First-principles data

trigonal Bi4As2Se3 (P-3m1, no. 164), ε_[1-100] = -2%, uniaxial | HSE06+D3 | computed smallest direct gap 0.809 eV | energy relative to the unstrained cell 3.081 meV/atom | uniaxial stress, positive in tension -1.685 GPa